Simulation summary

Task: estimate the LDA result for C7H4Cl2O in #4 (external pressure of 4 GPa).
Answer: theoretical band gap 2.24 eV

Task: estimate the HSE06 result for In4Al3Sb7 in #160 (+3% equibiaxial strain in (0001)).
Answer: theoretical band gap 0.55 eV

Task: estimate the HSE06 result for RuTi2O6 in P312 (+1.5% biaxial strain in the (0001) plane).
Answer: theoretical band gap 0.00 eV

Task: estimate the PBEsol result for CrTe2 in #12 (120° spiral spin structure).
Answer: theoretical band gap 0.00 eV

Task: estimate the LAK result for Sc2SiO in #166.
Answer: theoretical band gap 0.00 eV

Q: What does mBJ give for AgZnCdTlS4 in #39?
A: The theoretical band gap is 1.36 eV.

Task: estimate the r2SCAN result for CsKCdPb in #40.
Answer: theoretical band gap 0.45 eV

Q: What does optB88-vdW give for TiV5W2 in #139?
A: The theoretical band gap is 0.00 eV.